Simulation summary

r2SCAN+rVV10 run on clean TiN(100), N atom (bonded to 2 C and Si, and to Ti of the surface; one of 2 alike) of intact adsorbed SiMe2(NMe2)2, adsorption density 0.86 nm⁻² finished: N-C bond distance = 1.48 Å, N-Si bond distance = 1.79 Å, adsorbate–surface N–Ti bond length = 2.51 Å, vertical distance above the highest heavy atom of the adsorbate-free surface = 2.4 Å
r2SCAN+rVV10 run on α-cristobalite SiO2(101) with 2.4 OSiMe3 and 2.4 OH per nm², N atom (in C4H12N2Sn, which has no bond to the surface; bonded to 2 C and Sn; one of 2 alike) of reacted Sn(NMe2)4 (split into C4H12N2Sn (with no bond to the surface), C2H6N (on Si) and C3H9N (with CH3 from the slab, with no bond to the surface)), coverage 0.61 per nm² (remark: one of several forms of this termination; other products may be lower) finished: N-C bond distance = 1.44 Å, N-Sn bond distance = 2.08 Å, vertical distance above the highest heavy atom of the adsorbate-free surface = 1.8 Å